PET-OMAD-S (machine-learned potential) gives PdAl2Se4 (I-42m) an E_f of -0.53 eV atom⁻¹.
r2SCAN meta-GGA gives Cs3AgAuI (I4/mmm) an E_f of -0.71 eV atom⁻¹.
DFT (PBEsol) gives ordered Hg0.25Cd0.75Te (Pmm2) an E_f of -0.32 eV atom⁻¹.
DFT (PBEsol) predicts that Ba2Pt3 (R-3m) has an E_f of -0.61 eV atom⁻¹.
r2SCAN meta-GGA gives Mg4Si3GeN8 (P1) an E_f of -1.21 eV atom⁻¹.
r²SCAN+rVV10 gives Mo3Cu (Pm-3n) an E_f of 0.16 eV atom⁻¹.
DFT (PBEsol) gives Ag5Zn (Pmmm) an E_f of -0.02 eV atom⁻¹.
PET-OMat-S+D3(BJ) (machine-learned potential) predicts that Al3PSb2 (P3m1) has an E_f of -0.16 eV atom⁻¹.
MACE-MPA-0 (machine-learned potential) gives Ta2W3Ni (R-3m) an E_f of 0.00 eV atom⁻¹.
BEEF-vdW gives YRuAl (P-6m2) an E_f of -0.44 eV atom⁻¹.
DFT-LDA gives NbMo2Cu (P4/mmm) (remark: doubtful: it includes the strain energy of another functional's geometry) an E_f of 0.16 eV atom⁻¹.
RPA@r²SCAN gives ordered Sr0.25Ca0.75O (Pm-3m) an E_f of -3.15 eV atom⁻¹.